Computed values

rhombohedral As1 Au3 S3 (R3c) / PBEsol / Debye temperature from elastic constants 139.6 K
MnZn3 (Pm-3m) / PBE (remark: not the ground state) / Debye temperature from elastic constants 350.0 K
orthorhombic As2 Ga3 P1 (Imm2) / GFN1-xTB (tight binding) / Debye temperature from elastic constants 306.4 K
orthorhombic tin monoxide (SnO) (Pnma) / rVV10 / Debye temperature from elastic constants 173.2 K; vs expt.: SnO (amorphous): Debye temperature 181 K (from Mössbauer recoil-free fraction, Mössbauer spectroscopy)